Within transition-state theory on rev-vdW-DF2//r2SCAN+rVV10, the reaction Ru(cymene)(chd·H)* + H2 → RuH(cymene)* + chd·H2 on amorphous HfO2 at an OH density of 6.7 per nm² on which Ru(cymene)(chd) has bound as O-Ru(cymene)(chd·H)* by taking H from a surface O-H* (surface cell area 1.19 nm², p = 10 Pa) (remark: not checked against measurements; a lower path may exist; an unconfirmed saddle; one patch of a glass that a learned potential made; with estimated vibrations) is found to have a log₁₀ of the net reaction rate per surface site (s⁻¹) at 150 °C, side reactions ignored of -11.4, a log₁₀ of the net reaction rate per surface site (s⁻¹) at 250 °C, side reactions ignored of -8.7, a log₁₀ of the net reaction rate per surface site (s⁻¹) at 350 °C, side reactions ignored of -6.8 and a log₁₀ of the net reaction rate per surface site (s⁻¹) at 450 °C, side reactions ignored of -5.5.